{"formula": "MoW3Te8", "sg": "Pm", "case": "under an applied pressure of 4 GPa", "xc": "LDA", "calculated band gap [eV]": 0.0}
{"formula": "sigma-AlTa2", "sg": "P4_2/mnm", "case": "under an applied pressure of 5 GPa", "xc": "r²SCAN", "volume [Å³/atom]": 17}
{"formula": "PbCdTe2", "sg": "P3m1", "case": "lattice fixed to that of CdHgTe2", "xc": "mBJ", "calculated band gap [eV]": 0.6}
{"formula": "CoPtFeMn", "sg": "P4mm", "case": "-4.5% uniaxial strain parallel to [001]", "xc": "GGA-PBEsol", "volume [Å³/atom]": 13}
{"formula": "Nb3Ta3CN2", "sg": "P3m1", "xc": "GGA-PBEsol", "formation energy [eV/atom]": -0.9}
{"formula": "InGa3Se3S", "sg": "P3m1", "case": "+0.8% biaxial strain in the (0001) plane", "xc": "PBE+D3(BJ)", "strain normal to the (0001) plane [%]": -0.578}
{"formula": "anatase HfO2", "sg": "I4_1/amd", "xc": "HSE06@PBE", "calculated band gap [eV]": 6.2, "observed": "HfO2 (phase not stated): band gap = 5.8 eV (approximate value)"}
{"formula": "Mo3LiS6", "sg": "P-3m1", "case": "lattice fixed to that of LiMo3Se6", "xc": "PBE+D3(BJ)", "density of states within about 0.2 eV of the Fermi level [states/eV per atom]": 0.610}